Relaxed structures from a DFT study of Sn on Al's site at the threading screw (c-type) dislocation in AlN (P63mc)

They can include metastable forms and reference structures, such as a clean host or a free molecule. Learned potentials proposed many of the starting structures, and made any amorphous part.

The defect in the dipole's cell (Al335N336Sn, net moment 1 μB), relaxed in r2SCAN:
672
Lattice="17.0646 -18.8737 2.4891 20.2065 18.8737 -2.4891 0 0 9.9566" pbc="T T T"
N 26.645 11.684 -1.414
N 17.376 11.673 -1.319
N 15.846 14.327 -1.299
N 20.46 11.691 -1.197
N 23.554 11.693 -1.231
N 18.913 14.403 -1.082
Al 14.229 9.888 -1.02
N 22.01 14.402 -1.038
Al 26.67 9.882 -0.872
Al 15.801 7.222 -0.823
Al 25.115 7.19 -0.751
Al 17.352 9.882 -0.76
Al 15.795 12.539 -0.81
N 20.457 17.106 -0.776
Al 23.561 9.887 -0.688
Al 25.12 12.578 -0.67
Al 17.348 4.504 -0.558
Al 18.901 7.189 -0.647
Al 22.009 7.188 -0.623
Al 20.454 9.886 -0.649
Al 18.9 12.582 -0.611
Al 22.009 12.582 -0.566
Al 20.454 4.495 -0.471
Al 23.572 4.489 -0.531
Al 17.341 15.266 -0.488
Al 20.456 15.275 -0.372
Al 18.903 1.809 -0.237
Al 22.015 1.805 -0.234
N 34.375 1.816 -0.228
N 4.914 4.506 -0.103
Al 1.804 0.885 0.102
Al 4.9 0.883 0.098
N 31.187 1.853 0.057
N 7.98 4.614 0.098
Al 14.116 -0.92 0.197
Al 35.961 0.883 0.158
N 9.336 2.075 0.176
N 32.84 4.523 0.224
Al 26.541 -0.941 0.257
Al 7.942 0.928 0.254
Al 32.777 0.913 0.294
N 9.597 7.205 0.402
Al 15.767 -3.578 0.492
Al 25.067 -3.603 0.509
Al 6.454 3.596 0.485
N 11.152 9.888 0.543
N 11.067 -4.499 0.603
N 11.159 4.504 0.589
N 29.77 -4.514 0.671
Al 29.647 -1.517 0.72
Al 11.066 1.501 0.674
N 29.71 4.511 0.68
Al 12.665 -3.525 0.825
Al 7.978 6.348 0.809
N 12.71 7.205 0.76
Al 26.59 -6.358 0.885
Al 28.052 -3.795 0.922
Al 31.317 3.55 0.915
Al 9.449 3.773 0.884
N 28.186 7.196 0.878
N 14.258 9.902 0.882
N 12.874 1.963 1.038
N 26.632 9.879 1.027
N 7.98 -4.484 1.06
N 26.608 4.5 1.107
N 14.282 4.555 1.096
N 15.817 7.213 1.078
N 25.079 7.192 1.146
N 17.361 9.903 1.139
N 15.802 12.61 1.085
Al 11.132 -6.282 1.181
N 31.464 -1.939 1.151
N 9.564 -1.735 1.227
N 28.157 1.78 1.222
Al 11.118 6.304 1.167
N 23.541 9.897 1.212
N 25.091 12.596 1.232
Al 9.573 -8.987 1.321
Al 29.732 -6.305 1.273
N 17.346 4.474 1.341
Al 29.78 6.29 1.283
N 18.901 7.184 1.253
N 21.994 7.184 1.278
Al 12.672 8.998 1.319
N 20.45 9.895 1.251
N 18.906 12.607 1.287
N 21.998 12.602 1.334
N 4.904 -4.476 1.353
N 20.442 4.473 1.43
N 23.539 4.476 1.372
N 17.347 15.315 1.404
Al 9.566 -3.616 1.515
N 6.432 -1.774 1.534
N 25.063 1.774 1.55
Al 28.221 8.984 1.467
Al 14.218 11.692 1.48
N 20.451 15.302 1.525
Al 8.017 -6.299 1.555
Al 31.321 -3.677 1.628
N 15.769 1.749 1.577
Al 28.196 3.641 1.558
Al 12.705 3.683 1.558
Al 14.236 6.345 1.575
Al 26.657 6.304 1.632
Al 15.786 9.008 1.624
N 3.354 -1.77 1.679
N 34.413 -1.753 1.666
N 18.878 1.769 1.664
N 21.982 1.769 1.668
Al 25.104 8.985 1.718
Al 26.653 11.652 1.669
Al 17.334 6.297 1.812
Al 18.893 8.989 1.802
Al 22.001 8.988 1.836
Al 17.336 11.693 1.756
Al 23.555 11.683 1.847
Al 15.747 14.407 1.757
Al 6.47 -3.609 1.922
Al 15.773 3.607 1.913
Al 25.105 3.608 1.947
Al 20.445 6.292 1.91
Al 23.553 6.293 1.855
Al 20.446 11.686 1.879
N 17.298 -0.929 1.987
N 20.414 -0.924 1.973
N 23.501 -0.933 1.997
N 1.798 0.925 2.003
N 4.902 0.93 2.003
Al 18.883 14.383 1.994
Al 22.003 14.377 2.039
Al 3.36 -3.601 2.086
N 14.092 -0.975 2.117
N 26.501 -0.941 2.114
Al 29.391 0.841 2.113
N 7.948 0.942 2.119
N 35.949 0.93 2.054
Al 18.883 3.6 2.071
Al 21.994 3.599 2.081
Al 7.884 -0.885 2.229
Al 10.67 -0.712 2.208
Al 14.137 0.947 2.186
Al 26.535 0.887 2.229
N 32.749 0.975 2.207
N 18.868 -14.375 2.34
N 18.867 -3.611 2.255
N 21.977 -3.616 2.27
Al 4.896 -0.911 2.345
Al 32.799 -0.946 2.302
Al 17.315 0.911 2.332
Al 23.525 0.908 2.341
Al 20.451 17.068 2.295
N 15.747 -14.371 2.436
N 20.426 -6.297 2.436
N 15.75 -3.617 2.388
N 25.082 -3.628 2.416
Al 1.804 -0.909 2.39
N 29.428 -0.898 2.392
Al 35.963 -0.91 2.404
Al 20.428 0.909 2.36
N 10.977 1.004 2.438
N 6.473 3.622 2.391
N 17.316 -11.686 2.52
N 20.425 -11.68 2.488
N 18.872 -8.989 2.521
N 17.317 -6.298 2.491
N 23.538 -6.308 2.53
N 23.521 -11.649 2.606
N 15.767 -8.998 2.635
N 21.978 -8.981 2.552
N 14.204 -11.669 2.699
N 25.096 -9.001 2.733
N 14.208 -6.336 2.692
N 12.636 -3.679 2.73
Al 15.739 -1.766 2.726
Al 18.862 -1.781 2.66
Al 21.96 -1.785 2.672
Al 3.353 1.782 2.684
N 9.553 3.699 2.744
N 8.024 6.327 2.709
N 26.637 -6.333 2.785
N 28.153 -3.699 2.775
Al 25.016 -1.791 2.788
Al 6.436 1.786 2.78
Al 34.394 1.769 2.811
N 31.3 3.7 2.815
Al 17.318 -15.293 2.887
Al 20.421 -15.295 2.863
N 12.643 -8.988 2.889
Al 20.422 -4.48 2.908
Al 18.876 -12.597 3.038
N 11.078 -11.672 3
Al 17.325 -4.478 2.965
Al 23.518 -4.49 2.99
Al 28.003 -1.845 2.994
Al 9.493 1.854 3.049
Al 4.907 4.485 2.972
Al 14.213 -15.291 3.06
Al 15.775 -12.593 3.143
Al 21.969 -12.588 3.083
Al 17.332 -9.897 3.148
Al 20.424 -9.888 3.109
Al 18.878 -7.184 3.07
Al 21.97 -7.181 3.095
N 11.084 -6.3 3.082
N 11.159 6.281 3.068
Al 23.51 -9.874 3.224
N 9.534 -8.986 3.219
Al 15.79 -7.202 3.195
N 29.767 -6.285 3.173
Al 14.241 -4.536 3.176
Al 7.976 4.524 3.23
N 29.737 6.305 3.184
N 12.71 8.977 3.219
Al 14.231 -9.885 3.33
Al 25.061 -7.204 3.276
Al 26.587 -4.528 3.275
Al 12.725 -1.956 3.317
Al 32.901 4.547 3.267
Al 12.674 -12.575 3.387
N 9.424 -3.722 3.384
Al 31.403 1.977 3.398
N 28.071 3.733 3.433
N 28.192 8.992 3.367
N 14.264 11.682 3.377
Al 26.63 -9.879 3.474
Al 12.679 -7.199 3.48
N 7.956 -6.328 3.455
N 31.273 -3.551 3.513
N 12.672 3.527 3.456
N 14.251 6.275 3.47
N 26.607 6.333 3.534
Al 9.565 7.194 3.473
N 15.808 8.981 3.522
Al 11.123 -9.891 3.626
Al 28.177 -7.193 3.584
N 25.081 8.996 3.618
Al 11.124 9.892 3.623
N 26.636 11.671 3.57
N 15.842 14.389 3.643
Al 11.101 -4.512 3.669
Al 11.075 4.5 3.686
Al 29.75 4.51 3.747
N 17.349 6.27 3.711
N 18.907 8.976 3.702
N 21.998 8.983 3.737
N 17.37 11.682 3.652
N 23.55 11.699 3.748
Al 9.567 -7.206 3.84
Al 29.683 -4.501 3.757
N 6.429 -3.575 3.832
N 10.963 -1.37 3.802
N 29.634 1.416 3.774
N 15.788 3.564 3.804
N 20.445 6.273 3.81
N 23.535 6.277 3.758
Al 12.664 7.193 3.85
N 20.459 11.69 3.78
N 25.073 3.574 3.858
Al 28.216 7.204 3.948
N 18.918 14.396 3.896
N 22.015 14.403 3.94
N 3.34 -3.572 3.985
N 18.887 3.573 3.969
N 21.983 3.571 3.98
Al 14.226 9.889 3.961
N 7.904 -0.867 4.076
N 14.128 0.867 4.1
N 26.559 0.861 4.082
Al 14.2 4.49 4.15
Al 26.662 9.877 4.11
Al 15.794 12.574 4.141
Al 7.968 -4.594 4.176
Al 9.287 -2.054 4.209
N 4.883 -0.877 4.244
N 32.847 -0.804 4.223
N 17.31 0.877 4.225
N 23.521 0.873 4.242
Al 27.951 2.045 4.222
Al 26.61 4.589 4.227
Al 15.777 7.193 4.154
Al 25.09 7.217 4.231
Al 17.341 9.882 4.213
N 20.488 17.104 4.196
N 1.798 -0.878 4.288
N 35.964 -0.873 4.295
N 20.427 0.879 4.259
Al 12.463 1.767 4.257
Al 18.887 7.187 4.329
Al 20.448 9.885 4.328
Al 23.552 9.896 4.291
Al 25.119 12.582 4.309
Al 4.902 -4.503 4.432
Sn 30.735 -1.512 4.367
Al 17.316 4.494 4.417
Al 21.996 7.192 4.356
Al 18.9 12.577 4.366
Al 22.008 12.584 4.413
Al 20.435 4.495 4.507
Al 23.542 4.498 4.451
Al 17.36 15.265 4.488
N 15.806 -1.823 4.621
N 18.893 -1.811 4.558
N 22.005 -1.812 4.573
N 3.381 1.809 4.584
Al 15.71 1.804 4.597
Al 20.465 15.274 4.601
Al 6.434 -1.808 4.671
N 25.14 -1.814 4.691
Al 34.372 -1.801 4.703
N 6.518 1.809 4.681
Al 18.865 1.807 4.734
Al 21.981 1.805 4.75
Al 25.077 1.801 4.674
N 34.457 1.839 4.708
N 17.314 -15.261 4.787
N 20.426 -15.262 4.763
N 20.441 -4.499 4.809
Al 3.35 -1.808 4.763
N 18.877 -12.578 4.938
N 17.331 -4.506 4.864
N 23.562 -4.505 4.894
N 28.287 -1.901 4.872
N 9.7 1.857 4.906
N 4.939 4.497 4.875
N 14.197 -15.255 4.955
N 15.762 -12.573 5.042
N 21.985 -12.571 4.984
N 17.329 -9.895 5.047
N 20.435 -9.884 5.01
N 18.883 -7.194 4.97
N 21.993 -7.189 4.996
N 23.541 -9.877 5.122
N 15.788 -7.225 5.093
N 14.267 -4.613 5.072
N 12.914 -2.073 5.149
Al 17.349 -0.881 5.059
Al 20.444 -0.884 5.051
Al 23.556 -0.882 5.088
Al 1.823 0.885 5.08
Al 4.937 0.881 5.086
Al 36 0.887 5.126
N 8.058 4.514 5.12
Al 17.312 -17.091 5.195
N 14.212 -9.873 5.228
N 25.106 -7.206 5.173
N 26.682 -4.526 5.168
Al 14.307 -0.925 5.224
Al 26.744 -0.916 5.188
Al 8.13 0.922 5.184
N 31.555 2.059 5.237
N 32.908 4.614 5.165
N 12.656 -12.529 5.279
Al 18.889 -3.578 5.334
Al 21.992 -3.581 5.347
Al 32.968 0.925 5.325
Al 18.875 -14.395 5.417
N 26.668 -9.887 5.373
N 12.65 -7.203 5.382
N 9.61 7.192 5.37
Al 15.774 -14.393 5.515
N 11.092 -9.884 5.527
N 28.237 -7.198 5.482
Al 20.434 -6.277 5.515
Al 15.793 -3.594 5.454
Al 25.097 -3.586 5.505
Al 6.479 3.579 5.479
N 11.155 9.879 5.522
Al 17.334 -11.695 5.597
Al 20.426 -11.688 5.566
Al 18.883 -8.985 5.598
Al 21.975 -8.977 5.633
Al 17.341 -6.285 5.565
Al 23.535 -6.282 5.613
N 11.089 -4.501 5.567
N 11.18 4.501 5.58
N 29.735 4.506 5.649
Al 23.513 -11.671 5.694
Al 15.798 -8.999 5.715
N 9.538 -7.198 5.74
N 29.82 -4.48 5.665
Al 11.185 -1.496 5.652
Al 29.837 1.424 5.685
N 12.706 7.19 5.746
Al 14.239 -11.669 5.773
Al 25.079 -8.99 5.812
Al 14.269 -6.346 5.785
Al 9.581 3.529 5.805
Al 8.018 6.293 5.779
N 28.187 7.208 5.849
Al 26.636 -6.3 5.858
Al 12.8 -3.769 5.859
Al 28.193 -3.547 5.863
Al 31.438 3.759 5.949
N 14.261 9.881 5.859
Al 12.679 -8.992 5.967
N 9.377 -1.959 6.02
N 28.032 1.932 6.039
N 14.27 4.486 6.032
N 26.644 9.901 6.009
N 15.85 12.536 6.041
Al 11.125 -11.676 6.085
Al 11.13 -6.3 6.147
N 7.968 -4.55 6.08
N 26.615 4.543 6.131
N 15.812 7.188 6.05
N 25.081 7.208 6.131
N 17.371 9.872 6.112
N 12.686 1.739 6.197
Al 11.115 6.284 6.157
Al 29.778 6.303 6.248
N 18.905 7.175 6.23
N 20.456 9.89 6.23
N 23.545 9.903 6.191
N 25.105 12.608 6.208
Al 9.574 -8.99 6.297
Al 29.74 -6.272 6.26
N 4.904 -4.47 6.331
N 17.347 4.476 6.32
N 21.998 7.182 6.257
Al 12.674 8.986 6.297
N 18.919 12.593 6.269
N 22.008 12.603 6.313
N 20.449 4.47 6.408
N 23.546 4.469 6.351
Al 28.228 8.996 6.445
Al 14.238 11.669 6.446
N 17.383 15.295 6.396
Al 9.545 -3.678 6.541
N 31.466 -1.738 6.526
N 15.818 1.776 6.501
Al 12.683 3.619 6.488
Al 14.231 6.3 6.529
N 20.473 15.302 6.501
Al 8.012 -6.34 6.557
Al 31.345 -3.612 6.627
N 34.5 -1.775 6.603
N 6.483 -1.746 6.567
N 25.118 1.74 6.574
N 18.898 1.77 6.636
Al 28.198 3.659 6.58
Al 26.66 6.334 6.631
Al 15.788 8.987 6.597
Al 26.678 11.686 6.647
N 3.376 -1.767 6.664
N 22.005 1.764 6.651
Al 25.111 9.001 6.7
Al 17.364 11.65 6.735
Al 17.337 6.294 6.79
Al 23.559 6.291 6.834
Al 18.902 8.977 6.781
Al 22.008 8.987 6.814
Al 23.568 11.689 6.825
Al 15.851 14.271 6.759
Al 6.477 -3.604 6.901
Al 15.78 3.61 6.89
Al 25.118 3.597 6.925
Al 20.45 6.288 6.888
Al 20.46 11.68 6.858
N 17.347 -0.929 6.965
N 20.45 -0.925 6.952
N 23.572 -0.936 6.981
N 1.826 0.926 6.981
N 4.947 0.932 6.982
N 35.993 0.933 7.032
Al 18.891 3.601 7.045
Al 18.917 14.37 6.975
Al 22.022 14.378 7.017
N 17.334 -17.059 7.094
Al 3.367 -3.599 7.067
N 26.788 -0.995 7.105
N 14.303 -0.938 7.089
N 8.154 0.978 7.104
Al 22.004 3.596 7.062
N 18.886 -3.611 7.235
N 21.998 -3.616 7.246
Al 8.115 -0.945 7.173
Al 11.574 0.723 7.178
Al 14.364 0.888 7.197
Al 26.742 0.927 7.182
N 32.94 0.943 7.2
N 18.884 -14.375 7.318
Al 4.937 -0.908 7.327
Al 33.055 -0.89 7.326
Al 17.355 0.912 7.306
Al 20.45 0.909 7.339
Al 23.565 0.905 7.326
Al 20.485 17.066 7.28
N 15.773 -14.359 7.414
N 20.436 -6.299 7.415
N 15.775 -3.619 7.36
N 25.117 -3.628 7.398
N 11.276 -0.993 7.411
Al 1.829 -0.908 7.37
Al 36.021 -0.908 7.377
Al 30.334 -0.621 7.365
N 6.494 3.617 7.375
N 17.328 -11.681 7.498
N 20.437 -11.684 7.467
N 18.881 -8.99 7.499
N 21.989 -8.989 7.532
N 17.328 -6.3 7.466
N 23.549 -6.305 7.512
N 29.886 1.07 7.536
N 23.546 -11.679 7.59
N 15.777 -8.988 7.614
Al 18.895 -1.781 7.641
Al 22 -1.785 7.646
N 14.226 -11.64 7.672
N 25.103 -9.007 7.709
N 14.224 -6.322 7.685
N 26.658 -6.344 7.747
N 12.695 -3.694 7.718
Al 15.813 -1.783 7.747
Al 25.13 -1.777 7.723
Al 3.381 1.783 7.659
Al 6.507 1.768 7.715
N 9.61 3.681 7.711
N 8.036 6.335 7.671
Al 20.438 -15.296 7.84
N 28.233 -3.685 7.765
Al 34.462 1.794 7.828
N 31.345 3.713 7.816
Al 17.335 -15.291 7.866
N 12.647 -8.978 7.867
Al 17.34 -4.483 7.94
Al 20.437 -4.48 7.886
Al 14.239 -15.27 8.022
Al 18.884 -12.596 8.017
N 11.09 -11.66 7.987
Al 18.886 -7.185 8.048
N 11.089 -6.274 8.048
Al 23.538 -4.483 7.973
Al 12.756 -1.848 8.02
Al 4.918 4.477 7.954
Al 15.786 -12.582 8.118
Al 21.981 -12.597 8.065
Al 17.339 -9.893 8.127
Al 20.431 -9.891 8.088
Al 21.979 -7.184 8.074
Al 31.396 1.886 8.142
N 11.163 6.3 8.059
N 29.739 6.29 8.149
Al 23.524 -9.891 8.199
N 9.538 -8.968 8.198
Al 15.801 -7.196 8.182
Al 25.074 -7.207 8.245
N 29.78 -6.309 8.159
Al 14.271 -4.52 8.204
Al 26.623 -4.54 8.21
Al 8.004 4.536 8.159
N 12.712 8.985 8.197
Al 14.241 -9.867 8.31
Al 28.164 -1.954 8.328
Al 9.52 1.959 8.299
Al 32.926 4.535 8.291
N 28.195 8.983 8.345
N 14.266 11.675 8.348
Al 12.71 -12.525 8.373
Al 26.633 -9.892 8.449
N 9.577 -3.52 8.438
N 12.824 3.725 8.358
N 14.291 6.33 8.43
Al 12.683 -7.187 8.453
N 7.997 -6.27 8.452
N 31.444 -3.751 8.495
N 28.215 3.537 8.48
N 26.647 6.279 8.525
Al 9.566 7.195 8.456
N 15.821 8.996 8.498
Al 11.126 -9.877 8.607
Al 28.184 -7.202 8.563
Al 11.146 4.512 8.645
N 25.095 8.983 8.597
Al 11.119 9.88 8.601
Al 11.174 -4.494 8.666
Al 29.768 -4.526 8.736
Al 29.809 4.506 8.743
N 17.363 6.279 8.693
N 23.55 6.268 8.733
N 18.915 8.975 8.682
N 22.005 8.98 8.715
Al 9.585 -7.186 8.831
N 6.461 -3.56 8.792
N 11.284 1.376 8.778
N 15.82 3.577 8.8
N 25.102 3.558 8.817
N 20.457 6.271 8.788
Al 12.68 7.206 8.816
N 29.903 -1.357 8.876
N 18.909 3.573 8.945
Al 28.23 7.192 8.937
N 3.362 -3.571 8.965
N 14.344 0.87 9.045
N 22.004 3.57 8.96
Al 8.05 -4.485 9.134
N 8.123 -0.863 9.088
N 26.741 0.847 9.093
Al 14.281 4.595 9.148
Al 9.789 -1.764 9.246
N 4.941 -0.875 9.22
N 32.988 -0.862 9.177
N 17.367 0.878 9.205
N 20.455 0.879 9.237
N 23.568 0.872 9.22
Al 28.397 1.773 9.24
Al 12.961 2.057 9.182
Al 26.683 4.491 9.18
Al 31.595 -2.053 9.277
N 1.827 -0.878 9.268
N 36.011 -0.875 9.276
Al 4.934 -4.492 9.407
N 18.862 -1.809 9.541
N 21.97 -1.816 9.543
Al 6.542 -1.801 9.587
N 15.726 -1.807 9.648
N 25.047 -1.837 9.613
N 3.353 1.811 9.558
N 6.442 1.825 9.611
Al 15.816 1.81 9.637
Al 25.168 1.796 9.603
N 20.439 -15.262 9.74
Al 3.389 -1.806 9.735
Al 34.467 -1.811 9.729
N 17.327 -15.258 9.766
N 17.305 -4.497 9.842
N 20.423 -4.5 9.786
N 14.217 -15.246 9.927
N 18.879 -12.576 9.917
N 18.871 -7.191 9.949
N 23.532 -4.515 9.871
N 12.544 -1.854 9.878
N 15.767 -12.566 10.019
N 21.988 -12.578 9.964
N 17.321 -9.885 10.027
N 20.429 -9.885 9.988
N 21.98 -7.194 9.973
Al 17.309 -0.879 10.048
Al 20.421 -0.884 10.029
Al 23.511 -0.888 10.049
N 23.532 -9.887 10.096
N 15.763 -7.194 10.079
N 25.078 -7.239 10.144
N 26.587 -4.636 10.102
N 14.187 -4.513 10.094
Al 17.339 -17.088 10.176
N 14.208 -9.868 10.209
N 27.924 -2.106 10.157
N 12.667 -12.538 10.271
Al 18.871 -3.577 10.312
Al 21.972 -3.582 10.325
Al 18.884 -14.393 10.396
N 26.663 -9.892 10.352
N 12.635 -7.193 10.351
Al 15.786 -14.383 10.49
Al 20.428 -11.689 10.544
N 11.091 -9.882 10.505
N 28.217 -7.213 10.467
Al 17.328 -6.276 10.548
Al 20.424 -6.277 10.492
Al 17.334 -11.688 10.576
Al 18.879 -8.982 10.577
Al 21.971 -8.98 10.608
Al 23.521 -6.291 10.585
Al 23.516 -11.677 10.663
Al 15.787 -8.982 10.695
N 9.541 -7.191 10.727
Al 14.244 -11.665 10.759
Al 25.065 -9.008 10.789
Al 14.227 -6.292 10.757
Al 12.676 -8.982 10.945
Al 11.126 -11.678 11.057
N 17.305 -17.062 12.077
